DFT results

| Crystal | Space group | Case | Theory | Remark | Result |
|---|---|---|---|---|---|
| W2MoVTe8 | P3m1 | -0.75% biaxial strain in the (0001) plane | MS0 | doubtful: the gap is so narrow that the bands may be crossed or inverted | calculated band gap 0.14 eV |
| PdNb2O6 | No. 12 | - | r²SCAN | - | volume 12.6 Å³/atom |
| ordered Sn0.75Si0.25O2 | No. 21 | - | HSE | - | volume 12.2 Å³/atom |
| YNiO2 | No. 123 | cell parameters taken from LaNiO2 | GGA-PBEsol | - | electronic density of states near the Fermi level (within about 0.2 eV) 0.333 states/eV per atom; mean Fermi velocity ⟨vF⟩ 4.711 10⁵ m/s; DOS spin polarization near EF -12.50 %; VRH shear modulus G 43.57 GPa; VRH Young's modulus 115.0 GPa; C11 260.4 GPa |
| ordered Mg0.5Cd0.5Te0.375S0.125Se0.5 | No. 1 | - | MN12-SX | - | calculated band gap 0.96 eV |
| BaPbRhGe2 | No. 107 | - | HSE | without LO-TO splitting | highest Γ-point phonon frequency 210 cm⁻¹ |
| ordered Mg0.25Cd0.75S0.25Te0.75 | No. 160 | - | rMGGAC | - | CBM effective mass 0.23 m_0 |
| PtCu6 | R-3 | - | PET-OMat-S (machine-learned potential) | - | wavenumber of the lowest-lying optical phonon at the Brillouin zone centre (negative if imaginary) 112.7 cm⁻¹ |
| Cu2HgSiSeS2Te | Cm | +3% uniaxial strain along [001] | HSE | - | lattice constant a 8.168 Å; b 7.953 Å; c 6.957 Å; density 5.729 g/cm^3; average nearest-neighbor distance ⟨dNN⟩ 2.324 Å; shortest bond length from S to its first coordination sphere 2.154 Å |
| Rb2AgBiBr6 | Fm-3m | - | PET-OMat-S (machine-learned potential) | - | volume 37.2 Å³/atom |
| zeta-Ta4C3 | R-3m | - | rVV10 | - | calculated band gap 0.00 eV |
| xenon tetrafluoride | No. 87 | - | rVV10 | without LO-TO splitting | highest Γ-point phonon frequency 490 cm⁻¹ |